DFT results

Within HSE06 ΔSCF on r2SCAN+rVV10 geometries, a Si atom (in SiH2; bonded to 2 H, and to O of the surface) of the adsorbed product of the step O-SiH2(NEt2)* + H → O-SiH2* + HNEt2 (earlier: SiH2(NEt2)2 binds at O-H and loses NEt2 as HNEt2) on α-cristobalite SiO2(101) with 4.9 single silanols per nm² (coverage 0.61 per nm²) (remark: not checked against measurements; the product may have lower forms) is found to have a core-level Si 2p3/2 binding-energy shift (relative to Si bonded to 2 H and 2 N in gaseous SiH2(NEt2)2) of 1.53 eV.
A Si atom (in Cl3Si; bonded to 3 Cl, and to O of the surface) of reacted SiCl4 (split into Cl3Si (on O) and Cl (on Mo)) on O(2×1)/Mo(110) with threefold-hollow adsorption at θ_O = 0.5 (adsorption density 0.89 nm⁻²) was studied in PBEsol ΔSCF on r2SCAN+rVV10 geometries (remark: not checked against measurements; other products may be lower), where its core-level Si 2p3/2 binding-energy shift (relative to Si bonded to 4 Cl in gaseous SiCl4, after adding the adsorbate-free surface's work function) equals -1.68 eV.